DFT results

- Ag2ZnIn2S5 [Cm]: r2SCAN theoretical density 4.74 g/cm³, decomposition energy (negative if stable) 21 meV/atom, atomisation energy per atom 3.30 eV atom⁻¹
- FeCo7 [Fm-3m]: r2SCAN average formation energy E_f for a vacancy set 1.85 eV
- Nb2RhGa3 [P6_3/mmc]: r2SCAN bulk modulus B0 184 GPa
- MgAgSb [I-4c2]: r2SCAN ΔEf -0.26 eV atom⁻¹
- chalcopyrite CuGaS2: r2SCAN r2SCAN electronic dielectric constant 7.41; vs experimental value: electronic permittivity 6.15 (chalcopyrite)
- Fe5Co4 [I4/mmm]: r2SCAN ΔEf -0.16 eV atom⁻¹
- Rb2LiTbCl6 [Fm-3m]: r2SCAN+rVV10 (remark: 4f moments left out) net spin moment 0.00 μB/atom
- Y3RhGa3 [Cmcm]: r2SCAN ΔEf -0.76 eV atom⁻¹
- Bi5CoFe4O15 [P1]: r2SCAN modulus of rigidity 27 GPa, Young's modulus 72 GPa
- Cd2ZnSe3 [Imm2], Li interstitial (Li_i): a hydrogen-like model (on r2SCAN+rVV10's band mass) (remark: a hydrogen-like estimate) EC − ED (DD-RSH-CAM) 0.02 eV, distance of the deepest charge transition level from the closer band edge, calculated with DD-RSH-CAM 0.02 eV
- Zr2NiAs2 [P6_3/mmc]: r2SCAN+rVV10 bulk modulus B0 151 GPa
- K16SnSi7Se8S16 [Cm]: r2SCAN+rVV10 theoretical density 2.55 g/cm³, decomposition energy (negative if stable) 15 meV/atom, atomisation energy per atom 3.78 eV atom⁻¹
- V15CoC8 [Cm]: r2SCAN theoretical density 5.97 g/cm³, decomposition energy (negative if stable) 68 meV/atom, atomisation energy per atom 6.14 eV atom⁻¹, electronic density of states at the Fermi level N(EF) 0.46 per eV per atom
- Ba2CaBi2 [Cmc2_1], Bi self-interstitial (Bi_i): the study of a defect (r2SCAN+rVV10, against HSE06's band edges) energy of formation of the defect with the Fermi energy at the gap centre, in the growth limit that favours it 1.75 eV, interstitial formation energy at mid-gap (elemental reference) 0.32 eV
- MgPdAl6 [P4/mmm], (001) surface: r2SCAN (remark: on (001), next to Al and Mg) dissociative adsorption barrier of gas-phase H2 (r2SCAN) 0.49 eV, r2SCAN saddle-point energy for H2 dissociation 0.49 eV
- CdGa4Sb4S [R3m]: r2SCAN modulus of rigidity 31 GPa, Young's modulus 78 GPa